crystal & space group & case & method & result & observed \\
\hline
hexagonal Rb2HgP & P63/mmc, No. 194 & (0001) slab & r²SCAN+rVV10 & valence band maximum below the vacuum level 2.05 eV & - \\
monoclinic molybdenum(V) sulfide & C2/m, No. 12 & - & r²SCAN+rVV10 & magnetic moment 0.00 μB per atom & - \\
orthorhombic Nb3Pd4C3 & Pbcm, No. 57 & - & r2SCAN meta-GGA & V/N 12.8 A^3/atom & - \\
tetragonal ScCrO4 & I41/amd, No. 141 & - & r²SCAN+U & K_0 162 GPa & - \\
tetragonal YNiBi & P4/nmm, No. 129 & - & the RPA on formation and cohesion (on r²SCAN's orbitals) & RPA cohesive energy 4.34 eV per atom; formation energy from exact exchange plus RPA correlation (EXX+RPA) -0.66 eV per atom & - \\
hexagonal WMo3N6 & P-62m, No. 189 & - & r2SCAN meta-GGA & magnetic moment 0.00 μB per atom & - \\
quartz-type germanium dioxide & - & - & HSE06 hybrid DFT & theoretical smallest direct gap 5.53 eV & band gap 6.6 eV (hexagonal, quartz type) \\
triclinic MgSO2 & P-1, No. 2 & - & r²SCAN+rVV10 & heat of formation -1.97 eV per atom & - \\
tetragonal Mg7Mn5V4O16 & P-4m2, No. 115 & - & r²SCAN+U & modulus of rigidity (G) 101 GPa; modulus of elasticity 252 GPa & - \\
hexagonal TiFeBe4 & P63mc, No. 186 & - & r2SCAN meta-GGA & maximum local magnetic moment 0.75 Bohr magnetons; magnetisation μ_0M 0.00 T; energetic preference for ferromagnetism over the lowest-lying alternative ordering -3 meV per magnetic atom & - \\
hexagonal MgNi4S5 & P63/mmc, No. 194 & - & r²SCAN+rVV10 & theoretical band gap 0.91 eV & - \\
Zn2Ti3O8 & P-4 & - & r2SCAN meta-GGA & K_0 50 GPa & - \\
monoclinic TiPd3Si3 & P21/m, No. 11 & - & r2SCAN meta-GGA & density 7.09 g cm⁻³; E_hull (compound itself excluded from the hull) 153 meV atom⁻¹; energy of cohesion 4.94 eV per atom; density of states at the Fermi level 0.33 per eV per atom & - \\
orthorhombic YGe3N5 & Pna21, No. 33 & - & r2SCAN meta-GGA & heat of formation -0.46 eV per atom & - \\
monoclinic IrP2O5 & C2/m, No. 12 & - & r²SCAN+rVV10 & density 5.28 g cm⁻³; E_hull (compound itself excluded from the hull) 157 meV atom⁻¹; energy of cohesion 5.35 eV per atom & - \\
Sb(TeO3)I & R32 & - & r2SCAN meta-GGA & V/N 24.5 A^3/atom & - \\